monoclinic HgPSbSn3 (space group P21/m) | HSE06 | computed VBM–CBM gap: 0.00 eV